Computed values

Compound, Symmetry, Case, Theory, Remark, γ_surf [J/m2]
NiSbO2, C2221, "(010) surface plane, 8.4 Å film", PET-OMat-S (machine-learned potential), -, 1.21
Fe5Zn, Cmmm, "(010) surface, 5.9 Å film", r2SCAN meta-GGA, doubtful: it includes the strain energy of another functional's geometry, 2.66